First-principles data

Crystal	Space group	Method	Result
CdMg<sub>2</sub>Se<sub>3</sub>	Cmc2<sub>1</sub>	HSEsol	E<sub>form</sub> -1.18 eV atom⁻¹
zinc-blende beryllium selenide	F-43m	DD-RSH-CAM with spin-orbit coupling	computed DD-RSH-CAM direct–fundamental gap difference E<sub>g</sub>,dir − E<sub>g</sub> 1.95 eV